Computed values

Compound & Space group & System & Theory & Remark & Result & experimental value \\
\hline
tetragonal WIr2Co & I4/mmm & +−+− spin arrangement & DFT-LDA & - & magnetic moment 0.0 Bohr magnetons per atom & - \\
rhombohedral InB4NP4 & R3m & - & SCAN+rVV10 & doubtful: the cell isn't fully relaxed & V/N 13 Å³ per atom & - \\
AsSb2Te4 & R-3m & - & DFT-LDA & - & V/N 29 Å³ per atom & - \\
rhombohedral sodium bismuth sulfide & R3m & R3m chemical order, 55% hetero-pairs & mBEEF & doubtful: it includes the strain energy of another functional's geometry & total energy with respect to the R3m configuration with 40% unlike-atom pairs 17.25 meV per atom & - \\
trigonal Mg2CdZnO4 & P3m1 & - & r²SCAN & - & V/N 13 Å³ per atom & - \\
HgCl2 & P-3m1 & - & HSE06+D3 & doubtful: two programs disagree under rev-vdW-DF2 & computed bandgap 3.3 eV & HgCl2 (Pnma): band gap = 4.4 eV \\
Cu3InSnBi & R3 & on the lattice of Au3InSnBi & r²SCAN & - & mean distance to the closest neighbouring atom 2.695 Å; average Cu-site bond length (8 nearest neighbors) 2.889 Å & - \\
cubic TlVBr6 & F-43m & - & evGW@r²SCAN & - & computed bandgap 2.8 eV & - \\
K2FeSe2O6 & R-3m & - & PBEsol+DMFT & - & largest long-lived d-shell local moment in the paramagnetic state 3.858 μ_B; largest instantaneous d-shell magnetic moment 3.879 μ_B & - \\
rhombohedral boron nitride & - & under an applied pressure of 6 GPa & HSE & - & effective mass of electrons 0.43 mₑ & - \\
rhombohedral TaV2C2 & R-3m & - & GGA-PBEsol & - & formation energy from the elements -0.6 eV/atom & - \\
orthorhombic LaY2O4 & Cmcm & biaxially strained by -0.75% in the (001) plane & MACE-MPA-0 (machine-learned potential) & - & strain energy E_s 1.127 meV per atom; average in-plane stress (tensile positive) -1.580 GPa & - \\
orthorhombic VRuCoAg & Pmmm & - & GGA-PBEsol & doubtful & V/N 13 Å³ per atom & - \\
monoclinic CsRbNa2SeS & Pm & - & HSE & - & mass density 3.353 g/cm^3; mean distance to the closest neighbouring atom 3.090 Å & - \\
SnMoSSe3 & Pm & - & r²SCAN+rVV10 & doubtful: the average over energy may be far from the value at the Fermi level itself, and can even change the other way & density of electronic states g(E) within roughly 0.2 eV on either side of the Fermi level 0.308 states/eV per atom & - \\
monoclinic antimony trisulfide & P21/m & - & r²SCAN & - & Hill shear modulus 12.81 GPa; VRH-averaged elastic modulus E 31.43 GPa; Poisson's ratio (Voigt–Reuss–Hill average) 0.227; longitudinal wave velocity of the polycrystalline aggregate 3.026 km/s; isotropic aggregate V_S 1.798 km/s & - \\
NaYCo4O8 & F-43m & -2% biaxial strain in the (001) plane & r²SCAN & doubtful & effective mass of electrons 1.12 mₑ & - \\
tetragonal Li4OBr2 & I4/mmm & biaxially strained by -1% in the (110) plane & PET-OMat-S (machine-learned potential) & - & V/N 15 Å³ per atom & - \\
C4N4O4Ge & P21/c & - & B3LYP & - & computed direct gap E_g,dir 6.954 eV & - \\
tetragonal PdInSb4 & P4/mmm & - & SevenNet-l3i5 (machine-learned potential) & doubtful: it relaxed to a cell whose proportions differ from the given one's by over 8% & formation energy from the elements -0.1 eV/atom & - \\
Mo4NbN4 & I4/m & - & MACE-MPA-0 (machine-learned potential) & - & K_0 308 GPa & - \\
tetragonal PbGe4SiN8 & I-4 & - & GGA-PBEsol & - & lowest optical-branch frequency at the BZ center (negative for an imaginary mode) 80.59 1/cm & - \\
hexagonal W4MoN5 & P-6m2 & biaxially strained by -0.5% in the (11-20) plane & r²SCAN & - & perpendicular strain ε_⊥ along the (11-20) normal 0.348 % & - \\
SnGeS3 & - & free-standing 2D crystal & HSE06@PBE & - & E_vac − E_CBM 3.4 eV & - \\
tetragonal Li4RuO4 & I4/m & - & DFT-LDA & - & magnetic moment 0.3 Bohr magnetons per atom & - \\
orthorhombic AlIn2N2P & Imm2 & - & MS2 & doubtful: it includes the strain energy of another functional's geometry & formation energy from the elements -0.3 eV/atom & - \\
trigonal MgCdZn4O6 & P3 & biaxially strained by -1.5% in the (0001) plane & evGW@r²SCAN & - & computed direct gap E_g,dir 3.289 eV & - \\
trigonal Hf9Ta2NbO3 & P-3m1 & uniaxial strain ∥ [0001]: -2.25% & GGA-PBEsol & - & V/N 17 Å³ per atom & - \\
tetragonal Pt2RhCo4Ni & P4/mmm & - & vdW-DF-C09 & - & magnetic moment 1.1 Bohr magnetons per atom & - \\
cubic ZrIrCo4 & F-43m & ε = +1.5% along [001], all other strain components zero & HSE & - & magnetic moment 1.4 Bohr magnetons per atom & - \\
hexagonal Ti3Pd13 & P-6m2 & - & GGA-PBEsol & - & mass density 10.92 g/cm^3; mean distance to the closest neighbouring atom 2.709 Å; a 5.489 Å; lattice constant c 8.900 Å; average Pd-site bond length (12 nearest neighbors) 2.740 Å & - \\
trigonal KNiO6I & P312 & - & GGA-PBEsol & - & elastic constant C33 55.20 GPa; elastic constant C44 15.76 GPa; Poisson's ratio (Voigt–Reuss–Hill average) 0.279; longitudinal wave velocity of the polycrystalline aggregate 4.910 km/s; isotropic aggregate V_S 2.719 km/s; θ_D from elastic constants 370.9 K & - \\